Simulation summary

Bi3InTe4 (space group R-3m) / vdW-DF3-opt2 / mean surface energy of the equilibrium shape 0.33 J/m² / share of the equilibrium shape on its main form of face 42 % / flatness of the equilibrium shape 1.99 / elongation of the equilibrium shape 1 / formation energy of a 5 nm particle -0.100 eV per atom
strontium tin oxide Sr9Sn3O2 (space group P4/mmm, no. 123) / r2SCAN+rVV10 (remark: with most of the surface rearranged) / mean surface energy of the equilibrium shape 0.72 J/m² / share of the equilibrium shape on its main form of face 31 % / flatness of the equilibrium shape 1.128 / elongation of the equilibrium shape 1 / sphericity of the equilibrium shape 0.94 / formation energy of a 5 nm particle -1.200 eV per atom
C1 Hf4 N1 (space group Imma, no. 74) / r²SCAN / mean surface energy of the equilibrium shape 1.96 J/m² / flatness of the equilibrium shape 1.071 / elongation of the equilibrium shape 1.02 / formation energy of a 5 nm particle -0.762 eV per atom
Ta-V-Ru compound Ta2V3Ru (space group P6_3/mmc, no. 194) / r2SCAN+rVV10 / mean surface energy of the equilibrium shape 3.40 J/m² / share of the equilibrium shape on its main form of face 23 % / flatness of the equilibrium shape 1 / elongation of the equilibrium shape 1.04 / sphericity of the equilibrium shape 0.98 / formation energy of a 5 nm particle 0.092 eV per atom
Ca-Zr-Pd compound CaZrPd2 (space group Fm-3m, no. 225) / r²SCAN / mean surface energy of the equilibrium shape 0.901 J/m² / share of the equilibrium shape on its main form of face 99 % / flatness of the equilibrium shape 1 / elongation of the equilibrium shape 1 / sphericity of the equilibrium shape 0.91 / formation energy of a 5 nm particle -0.411 eV per atom
magnesium iridium boride MgIrB (space group Pnma, no. 62) / r2SCAN+rVV10 / mean surface energy of the equilibrium shape 1.677 J/m² / share of the equilibrium shape on its main form of face 29 % / flatness of the equilibrium shape 1.14 / elongation of the equilibrium shape 1.04 / sphericity of the equilibrium shape 0.96 / formation energy of a 5 nm particle -0.215 eV per atom
La2IrO6 (space group P212121) / r²SCAN / mean surface energy of the equilibrium shape 0.918 J/m² / flatness of the equilibrium shape 1.04 / elongation of the equilibrium shape 1 / sphericity of the equilibrium shape 0.95 / formation energy of a 5 nm particle -2.353 eV per atom
K3TaTe2Se2 (space group Pnma) / r2SCAN+rVV10 / mean surface energy of the equilibrium shape 0.25 J/m² / flatness of the equilibrium shape 1.109 / elongation of the equilibrium shape 1.03 / sphericity of the equilibrium shape 0.93 / formation energy of a 5 nm particle -1.063 eV per atom